First-principles data

LAK on r2SCAN geometries predicts that an O atom (neighbours Ga at 1.98 Å (which has 5 O), Zn at 1.99 Å (4 O), Zn at 2.03 Å (5 O), Zn at 2.04 Å (5 O); 2.45 Å from the defect) at interstitial H (charge 0; as H on metal; nearest metals Zn at 1.7 Å, Zn at 1.8 Å, Zn at 3.0 Å, Zn at 3.1 Å and Zn at 3.3 Å) in amorphous oxide of Ga and Zn in the atomic ratio 1:5 (remark: a learned potential made the glass; this form is never the stable one in HSE06) has a ¹⁷O isotropic hfcc of -30.1 MHz, a ¹⁷O HFC tensor principal value of least magnitude of -12.6 MHz, a ¹⁷O hyperfine principal value (intermediate in magnitude) of -12.7 MHz and a principal ¹⁷O hyperfine coupling constant of largest magnitude of -65.1 MHz. r2SCAN+rVV10//rev-vdW-DF2 gives the reaction CH2C(CH)N* → CHC(CH)N* + H* on Mo(111) (remark: not checked against measurements) a surface reaction energy ΔE, each adsorbate in its own cell of -0.26 eV. r2SCAN+rVV10 predicts that a substrate-free Hf<sub>0.5</sub>Zr<sub>0.5</sub>O<sub>2</sub> film with a thickness of 6 cation layers, cut parallel to the (001) plane of the polar Pca21 crystal (P ∥ c, alternating Hf/Zr planes, 4 H<sub>2</sub>O(ads) per face and 1 H⁺ moved (P+ face → P− face) per 26 Å²) (remark: not checked against measurements) has a mean cation–O bond length for 3-coordinate O on the negatively polarized surface of 2.11 Å, a mean Bader charge q<sub>B</sub> of oxygen with 3 cation neighbours at the negatively polarised face of -1.33 e, a mean bond distance to the cation for 1-coordinate OH on the negatively polarised face of 2.18 Å, an average Bader charge q<sub>B</sub> of OH attached to 1 cation on the negatively polarised face of -0.68 e, a mean distance from OH to its 2 neighboring cations at the surface with negative polarization charge of 2.16 Å and an average QTAIM charge of OH with 2 cation neighbors at the surface with negative polarization charge of -0.68 e. harmonic transition-state theory on r2SCAN+rVV10//rev-vdW-DF2 gives the Al(C₂H₅)₃* + TiI₄* ⟶ Al(C₂H₅)₃I* + TiI₃* step at the Al-terminated γ-TiAl (110) slab (remark: the same calculation in rev-vdW-DF2 missed its lab check on barriers; only an estimate, as no saddle converged; the slab's lower magnetic state isn't used) a base-10 logarithm of the per-site reverse rate constant in s⁻¹ at 300 °C and unit coverages of 1.0.